Computed values

Formula & Symmetry & System & Theory & Result \\
\hline
monoclinic MoS4W & No. 12 & +1% biaxial strain in the (100) plane & MACE-MPA-0+D3(BJ) (machine-learned potential) & strain energy 3.707 meV/atom; direction-averaged in-plane stress σ_ip (positive for tension) 3.233 GPa \\
TiSiO4 & P2 & +0.8% uniaxial strain along [010] & GGA-PBEsol & strain energy -0.018 meV/atom; uniaxial stress (tension positive) 0.248 GPa \\
zinc oxide (ZnO) & - & +3% biaxial strain in the (0001) plane, other dimensions held & WC & strain energy 20.54 meV/atom; direction-averaged in-plane stress σ_ip (positive for tension) 8.757 GPa \\
monoclinic AlGa3O6 & No. 8 & +2% biaxial strain in the (010) plane & PET-OMAD-S (machine-learned potential) & strain energy 9.274 meV/atom; direction-averaged in-plane stress σ_ip (positive for tension) 7.069 GPa \\